- Ti9N7 (1-20) surface (P-1): r2SCAN γ_surf 1.6 J m-2
- La2O (103) surface (P4/mmm): r2SCAN γ_surf 0.8 J m-2
- LuPtP (P-6m2), (10-11) surface: r2SCAN γ_surf 1.2 J m-2
- CdAgLiSiS4 (110) surface (I-4): r²SCAN+rVV10 γ_surf 0.7 J m-2
- Ag17Ca2 (21-31) surface (R-3m): r2SCAN γ_surf 0.9 J m-2
- PdP4F12 (411) surface (I-43m): r²SCAN+rVV10 γ_surf 0.1 J m-2
- CuBe4AlO6 (P63/mmc), (11-21) surface: r²SCAN+U (remark: may be polar) γ_surf 1.7 J m-2
- Sc2GeAs (10-17) surface (R-3m): r2SCAN γ_surf 1.0 J m-2
- LaCo2P4 (I4/mmm), (321) surface, no spin: PBEsol γ_surf 1.1 J m-2
- CuInTeS (Cc), (22-3) surface: r²SCAN+rVV10 γ_surf 0.6 J m-2
- Ti9C8 (2-1-16) surface (R-3): r2SCAN γ_surf 1.9 J m-2
- AlInBeSiP4 (001) surface (I-4): r2SCAN γ_surf 1.1 J m-2